Computed values

PBEsol on HSE06 geometries gives Cl on O's site in monoclinic ZrO2 [P21/c] (charge +2, spin 1/2, on the O site with 3 Zr at a mean 2.09 Å, about C1 symmetry, nucleus: Zr with 6 O at 2.02 to 2.33 Å and 1 Cl at 2.45 Å, 2.33 Å from the atom with the most spin) (remark: this charge is never the stable one; the isotropic part lacks core polarization) an axial hyperfine parameter b of ⁹¹Zr (defined by A∥ = a + 2b) of -1.20 MHz.